Simulation summary

crystal & lab value & method & remark & result \\
\hline
AgGaS$_2$ (101)/MgGeP$_2$ (101), fit 2 & - & r²SCAN+rVV10 & - & minimum atom–atom separation across the interface 2.10 Å \\
Ge$_2$Sb$_2$Te$_5$ (0001) with a hexagonal CdS (0001)A overlayer & - & r²SCAN+rVV10 with HSE06 band edges & - & valence band offset (CdS relative to Ge$_2$Sb$_2$Te$_5$) -0.91 eV; conduction band offset (CdS relative to Ge$_2$Sb$_2$Te$_5$) 0.94 eV \\
F-43m GaAs(100) on C2/m Al2O3(100) & the interface of GaAs with Al2O3: valence band offset = 3.67 eV (GaAs's edge is the higher, film, HR-XPS core-level), conduction band offset = 2.09 eV (Al2O3's edge is the higher, (100) face, ALD film on S-passivated n-GaAs, XPS and energy loss) & r²SCAN+rVV10 with HSE06 band edges & - & valence band offset (GaAs relative to Al$_2$O$_3$) 4.02 eV; conduction band offset (GaAs relative to Al$_2$O$_3$) -1.31 eV \\
junction between Sr$_{0.5}$Pb$_{0.5}$Ti$_{0.75}$Ge$_{0.25}$O$_3$ and KTaO$_3$, coherently strained to (001)-oriented SrTiO$_3$ & - & a dielectric-dependent hybrid with spin–orbit coupling & - & valence band offset (Sr$_{0.5}$Pb$_{0.5}$Ti$_{0.75}$Ge$_{0.25}$O$_3$ relative to KTaO$_3$) 1.221 eV; theoretical bandgap of Sr$_{0.5}$Pb$_{0.5}$Ti$_{0.75}$Ge$_{0.25}$O$_3$ 2.709 eV; theoretical bandgap of KTaO$_3$ 3.854 eV \\
LaSe (100) deposited on Ca$_2$Sn (100) & - & r²SCAN+rVV10 with HSE06 band edges & this method failed a lab check: a barrier's change between two metals on one substrate & E$_c$ − E$_F$ at the interface 0.17 eV; E$_F$ − E$_v$ at the interface 0.20 eV \\
Ni$_3$Sn$_4$/Si (001) stack & - & DFT (r2SCAN) & - & interfacial energy 0.82 J/m2 \\
Si$_2$CN$_4$ (100)/hexagonal Co (10$\bar{1}$1), which rearranged & - & r²SCAN+rVV10 & this method missed its lab check & static dielectric constant ε$_⊥$ of the film perpendicular to its plane 5.12 \\
Fm-3m SrO(100) on Fm-3m BaO(100) & - & r²SCAN+rVV10 & - & ideal work of separation (W$_{sep}$) 0.42 J/m2; closest atomic contact across the interface 2.67 Å; interfacial dipole 0.15 eV \\
ScSi on GaSb(001) & - & r²SCAN with HSE06 band edges & this method failed a lab check: a barrier's change between two contacts on one III–V crystal; this method failed a lab check: a barrier's change between two nitrides or other such compounds on Si or Ge & E$_c$ − E$_F$ at the interface 0.17 eV; E$_F$ − E$_v$ at the interface 0.36 eV \\
NbSi$_2$ (0001)/ErSb (100) & - & r²SCAN+rVV10 & - & ideal work of separation (W$_{sep}$) 2.05 J/m2; closest atomic contact across the interface 2.75 Å; work function of NbSi$_2$ minus that of ErSb 0.05 eV \\
ScAlN$_2$ (110)/NiAl (110) & - & r²SCAN+rVV10 & an idealized interface; this method failed its lab check & high-frequency (clamped-ion) inverse interface capacitance -0.3 m²/F; clamped-ion equivalent oxide thickness change ΔEOT -0.1 Å \\
I4/mcm Cr5B3(001) on P4/nmm WO3(001) & - & r²SCAN+rVV10 & - & closest atomic contact across the interface 1.91 Å; interfacial dipole -1.30 eV \\
Mg (0001) on top of zinc blende-type SiC (110) & Mg on SiC (6H): Schottky barrier for electrons = 0.3 eV ((0001) face, n-type, Si-face, as-deposited contact) & r²SCAN+rVV10 with HSE06 band edges & - & E$_c$ − E$_F$ at the interface 0.66 eV \\
crystalline MoWC$_2$/a-Al$_2$O$_3$ stack & - & r²SCAN with HSE06 band edges & a learned potential made the glass; doubtful & E$_F$ − E$_v$ at the interface 3.906 eV \\
Cu/Cd$_2$SeTe (110) stack & - & r²SCAN with HSE06 band edges & this method failed a lab check: a barrier's change between two contacts on one III–V crystal; this method failed a lab check: a barrier's change between two nitrides or other such compounds on Si or Ge & E$_c$ − E$_F$ at the interface -0.05 eV; E$_F$ − E$_v$ at the interface 1.14 eV \\
K (110) on top of C-terminated Ti$_3$AlC (111) & - & r²SCAN+rVV10 & - & separation work 1.32 J/m2; metal–substrate work of adhesion W$_a$ (not exceeding 2σ_metal) 0.26 J/m2; wetting angle 0 deg; interface distance d$_{int}$ 2.09 Å \\
a-Tb$_{0.8}$B$_{0.2}$O$_{1.5}$/4H-SiC gate stack & - & DFT (r2SCAN) & a learned potential made the glass & density of the insulating layer 7.286 g cm⁻³; ion-clamped dielectric constant of the insulator 3.639 \\
P-6m2 MoP(10-10) on P63mc CdSe(11-20) & - & r²SCAN+rVV10 & - & closest atomic contact across the interface 2.40 Å; interfacial dipole 0.74 eV \\
CoSi (100)/AgTaF$_6$ (001) & - & r²SCAN+rVV10 & - & closest atomic contact across the interface 2.17 Å; interfacial dipole -0.31 eV \\
junction between Al$_{0.5}$Ga$_{0.5}$As$_{0.75}$P$_{0.25}$ and AlAs, coherently strained to (110)-oriented GaAs & - & HSE06 with spin–orbit coupling & - & conduction band offset (AlAs relative to Al$_{0.5}$Ga$_{0.5}$As$_{0.75}$P$_{0.25}$) -0.194 eV; valence band offset (Al$_{0.5}$Ga$_{0.5}$As$_{0.75}$P$_{0.25}$ relative to AlAs) 0.200 eV; theoretical bandgap of Al$_{0.5}$Ga$_{0.5}$As$_{0.75}$P$_{0.25}$ 1.962 eV; theoretical bandgap of AlAs 1.969 eV \\
F-43m BAs(111)B on P21/m PbTi3O7(001) & - & r²SCAN+rVV10 with HSE06 band edges & - & valence band offset (BAs relative to PbTi$_3$O$_7$) 2.65 eV; conduction band offset (BAs relative to PbTi$_3$O$_7$) 1.12 eV \\
Rh (111) on top of Sr-terminated SrHfO$_3$ (101) & - & r²SCAN+rVV10 with HSE06 band edges & - & E$_c$ − E$_F$ at the interface 2.89 eV \\
GaTe (20$\bar{1}$)/CaCd$_2$Sb$_2$ (0001) & - & r²SCAN+rVV10 & - & ideal work of separation (W$_{sep}$) 0.29 J/m2; closest atomic contact across the interface 3.05 Å; interfacial dipole -0.31 eV \\
TmAu (110) deposited on GaAsO$_4$ (01$\bar{1}$2) & - & r²SCAN+rVV10 with HSE06 band edges & this method failed a lab check: a barrier's change between two metals on one substrate; 4f levels left out & E$_c$ − E$_F$ at the interface 0.64 eV; E$_F$ − E$_v$ at the interface 4.67 eV \\
TiB (001)/AcOBr (001) & - & r²SCAN+rVV10 & this method failed a lab check: work of separation & ideal work of separation (W$_{sep}$) 0.70 J/m2 \\
CuAlSe$_2$ (110) with a BeTe (110) overlayer & - & r²SCAN+rVV10 with dielectric-dependent hybrid r²SCAN band edges & - & valence band offset (BeTe relative to CuAlSe$_2$) 0.46 eV \\
In0.3125Ga0.6875As/InP on InP(001) & - & HSE06 with spin–orbit coupling & - & conduction band offset (InP relative to In$_{0.3125}$Ga$_{0.6875}$As) 0.280 eV; valence band offset (In$_{0.3125}$Ga$_{0.6875}$As relative to InP) 0.515 eV; theoretical bandgap of In$_{0.3125}$Ga$_{0.6875}$As 0.589 eV; theoretical bandgap of InP 1.384 eV \\
ErH2 on AlN(000-1) & - & DFT (r2SCAN) & - & interfacial energy 1.75 J/m2 \\
PrOBr (001) with a Li$_2$Se (110) overlayer & - & r²SCAN+rVV10 with HSE06 band edges & 4f levels left out & valence band offset (Li$_2$Se relative to PrOBr) 2.05 eV; conduction band offset (Li$_2$Se relative to PrOBr) 0.35 eV \\
ZrB$_2$ (10$\bar{1}$1) deposited on Gd$_2$O$_3$ (110) & - & r²SCAN+rVV10 with HSE06 band edges & this method failed a lab check: a barrier's change between two metals on one substrate; 4f levels left out & E$_c$ − E$_F$ at the interface 1.15 eV; E$_F$ − E$_v$ at the interface 4.24 eV \\
Pt$_3$Pb/GaN (0001) stack & - & DFT (r2SCAN) & - & interfacial energy 0.78 J/m2 \\
Pt (111) deposited on GdAlO$_3$ (110) & - & r²SCAN+rVV10 with HSE06 band edges & this method failed a lab check: a barrier's change between two metals on one substrate; 4f levels left out & E$_c$ − E$_F$ at the interface 3.80 eV; E$_F$ − E$_v$ at the interface 3.04 eV \\